{"formula": "one Al atom on free-standing pristine monolayer 1H-MoS2, at 6% biaxial tension", "xc": "RPBE on r2SCAN+rVV10 geometries", "remark": "the same calculation in r2SCAN+rVV10 missed its lab check", "binding energy at the most stable site, relative to the free atom (positive = bound) [eV]": 1.82, "transition-state energy for penetration relative to the free atom [eV]": -0.08}
{"formula": "one Ir atom on free-standing monolayer 1H-WS2 with two neighbouring empty S columns", "xc": "RPBE on r2SCAN+rVV10 geometries", "remark": "the same calculation in r2SCAN+rVV10 missed its lab check", "binding energy at the most stable site, relative to the free atom (positive = bound) [eV]": 4.72, "transition-state energy for penetration relative to the free atom [eV]": -3.08, "energy relative to an adatom on the pristine sheet at its deepest site [eV]": -2.66, "transition-state energy of through-layer migration, adatom on the pristine layer as reference [eV]": -1.02}
{"formula": "cubic aluminum (Al)", "sg": "Fm-3m, no. 225", "case": "Cu_Al-B_i pair, supercell: 108 sites, separation: 2.11 Å, shared host neighbors: none, Al neighbors of B: 5", "xc": "RPBE on rescaled r2SCAN geometries", "remark": "not checked against measurements; takes r2SCAN's k-mesh correction, which is too large for this functional; may not be converged with the k-mesh", "binding energy Eb (positive values indicate an attractive interaction) [eV]": -0.019}
{"formula": "lone Ni atom on a substrate-free h-BN monolayer with a four-atom hole left by taking out one N and its three nearest neighbours", "xc": "r2SCAN+rVV10", "remark": "this method missed its lab check", "binding energy at the most stable site, relative to the free atom (positive = bound) [eV]": 7.11, "transition-state energy for penetration relative to the free atom [eV]": -7.06, "relative energy of the deepest site (zero: Ni atom in its bulk) [eV]": -2.26, "ETS for penetration vs. bulk Ni [eV]": -2.21, "energy relative to an adatom on the pristine sheet at its deepest site [eV]": -6.45, "transition-state energy of through-layer migration, adatom on the pristine layer as reference [eV]": -6.40}
{"formula": "one H atom on free-standing graphene with a six-atom hole (one ring)", "xc": "rev-vdW-DF2 on r2SCAN+rVV10 geometries", "remark": "barely checked against measurements", "binding energy at the most stable site (relative to the free atom, positive if bound) [eV]": 5.09, "energy relative to ½ H2 (at its deepest site) [eV]": -2.67, "energy relative to an adatom on the pristine sheet (at its deepest site) [eV]": -4.14}
{"formula": "single Sr atom on free-standing ML 1H-MoS2 with an in-plane S divacancy, both vacancies in the top face at adjacent sites", "xc": "r2SCAN+rVV10", "remark": "this method missed its lab check", "binding energy at the most stable site, relative to the free atom (positive = bound) [eV]": 4.39, "transition-state energy for penetration relative to the free atom [eV]": 3.56, "relative energy of the deepest site (zero: Sr atom in its bulk) [eV]": -2.41, "ETS for penetration vs. bulk Sr [eV]": 5.54, "energy relative to an adatom on the pristine sheet at its deepest site [eV]": -2.66, "transition-state energy of through-layer migration, adatom on the pristine layer as reference [eV]": 5.29}
{"formula": "Ag adatom on a free-standing GaSe monolayer containing a single top-layer Se vacancy", "xc": "HSE06+rVV10 on r2SCAN+rVV10 geometries", "remark": "the same calculation in r2SCAN+rVV10 missed its lab check", "binding energy at the most stable site, relative to the free atom (positive = bound) [eV]": 2.10, "transition-state energy for penetration relative to the free atom [eV]": -0.34, "energy relative to an adatom on the pristine sheet at its deepest site [eV]": -1.57, "transition-state energy of through-layer migration, adatom on the pristine layer as reference [eV]": 0.20}
{"formula": "individual Ru atom on a free-standing 1H-MoSe2 membrane with a defect cut from its upper face by removing one Mo and three Se atoms bonded to it", "xc": "rev-vdW-DF2 on r2SCAN+rVV10 geometries", "remark": "the same calculation in r2SCAN+rVV10 missed its lab check", "binding energy at the most stable site, relative to the free atom (positive = bound) [eV]": 7.34, "transition-state energy for penetration relative to the free atom [eV]": -6.23, "energy relative to an adatom on the pristine sheet at its deepest site [eV]": -4.54, "transition-state energy of through-layer migration, adatom on the pristine layer as reference [eV]": -3.43}